Computed values

compound	space group	method	bulk elastic modulus [GPa]
Sc₄AsSb₂Bi	P2/m	HSE06 hybrid DFT	74
Ca₄TeO₃	Pm-3m	SOGGA	68
PdNiSi₂	Pmn2₁	DFT (PBEsol)	176
LuGa₃SiGe₃O₁₄	C2/m	SevenNet-0 (machine-learned potential)	192
In₂SnGeS₄	P2/m	MACE-MPA-0 (machine-learned potential)	56
magnesium hexafluorogermanate	Fm-3m	DFT (PBEsol)	82
Sc4IrZn3	P4/mmm	DFT (PBEsol)	102
BaSrSn₂Se₆	Amm2	DFT (PBEsol)	55
Ti7GaN2	Fm-3m	DFT (PBEsol)	176
aluminum tantalate	F-43m	DFT (PBEsol)	99
Ti₃CN₂	P-3m1	DFT (PBEsol)	289
Y4Sc2C3	C2/m	PET-MAD-S 1.6 (machine-learned potential)	47